Compound  Space group  System  Theory  Remark  Highest spin magnetic moment among all atomic sites [μ_B]
FeLiO₆Pb₂  -  slab model of the (010) surface, ~8 Å thick, indexed on the ordered crystal's axes, outermost Pb replaced by Zr  HSE  doubtful: the run may have ended in a false, metastable or unconverged electronic or spin state  3.479
Ca2MnBr6  C2/m  -  SCAN  -  4.529
2H-CuO₂Y  #194  Ir_Cu defect, 12.5% Ir substitution  HSE  doubtful: differences from other cells or methods may come from unequal k-meshes, smearings or other settings  1.173
Br₆Cs₂NaTi  -  slab model of the (110) surface, ~8 Å thick, outermost Br replaced by I  r²SCAN  -  0.949
(001)-oriented FeGe₂NaO₆ surface  #15  5.3 Å thick film  r2SCAN+rVV10  not the ground state  3.865
CuMoO₄-III  #2  -  r²SCAN  not the ground state  0.686
(001)-oriented Cl₄Cs₂O₂Pu surface  #12  11.8 Å thick film  GGA-PBEsol  -  1.641
elpasolite CrF₆NaRb₂  -  -  r²SCAN  -  2.549